First-principles data

DD-RSH-CAM gives Nb on C's site in 4H-SiC (space group P63mc) (on the 2a site with 4 Si neighbours at a mean 1.89 Å) (remark: a further charge may be stable) an upper limit of the stable charge-state range of 3 e and a minimum stable charge q_min of -1 e. DD-RSH-CAM gives the Ni interstitial (Ni_i) in elemental silicon-I (remark: a lower state may be missing; this method missed its lab check) an upper limit of the stable charge-state range of 1 e and a minimum stable charge q_min of 0.00 e.